Simulation summary

Al₂Ni (Immm, No. 71)
functional: PW91
near-Fermi-level density of states (DOS, window half-width ≈ 0.2 eV): 0.263 states/eV per atom
mean Fermi speed: 7.799 10⁵ m/s

BiLiSe₃ (R-3c, No. 167)
functional: PBE
near-Fermi-level density of states (DOS, window half-width ≈ 0.2 eV): 0.633 states/eV per atom